At the DFT (PBE) level, rock-salt cadmium oxide shows a Voigt–Reuss–Hill shear modulus of 44.60 GPa, a Hill-averaged Young's modulus of 119.7 GPa, a VRH Poisson's ratio of 0.342, a polycrystalline P-wave velocity of 4.877 km/s, a polycrystalline shear wave velocity of 2.392 km/s and a Debye characteristic temperature from elastic data of 334.4 K. When it is measured, the Debye temperature is 255 K (NaCl type, 298 K, diffraction, X-ray Debye-Waller factors).
According to MACE-MPA-0 (machine-learned potential), tetragonal AuCuFe2Bi2 (space group #115) (remark: doubtful: it relaxed to a cell whose proportions differ from the given one's by over 8%) has a Voigt–Reuss–Hill shear modulus of 21.34 GPa, a Hill-averaged Young's modulus of 58.55 GPa, an elastic stiffness c11 of 85.57 GPa, an elastic stiffness c12 of 72.64 GPa, an elastic stiffness c13 of 65.46 GPa and an elastic stiffness c33 of 109.6 GPa.
At the PET-OMAD-S (machine-learned potential) level, trigonal ZrNb3Mo2N6 (space group #156) shows a Voigt–Reuss–Hill shear modulus of 185.5 GPa, a Hill-averaged Young's modulus of 462.1 GPa, an elastic stiffness c11 of 481.9 GPa, an elastic stiffness c12 of 185.0 GPa, an elastic stiffness c13 of 185.5 GPa and an elastic stiffness c33 of 682.2 GPa.
At the PET-OMat-S (machine-learned potential) level, GeCuTe2 (space group P4/mmm) shows a Voigt–Reuss–Hill shear modulus of 21.35 GPa, a Hill-averaged Young's modulus of 56.68 GPa, an elastic stiffness c11 of 79.18 GPa, an elastic stiffness c12 of 61.42 GPa, an elastic stiffness c13 of 23.90 GPa and an elastic stiffness c33 of 115.6 GPa.